First-principles data

CaLaAuGe (No. 216) was studied in DFT-r2SCAN, where its unscreened plasma energy of free electrons equals 1.55 eV, its lowest plasmon equals 8.42 eV, its sunlight absorbed by an opaque piece equals 42 %, its daylight through a 10 nm film equals 21 % and its mean interband ε2 from 800 to 2500 nm equals 43.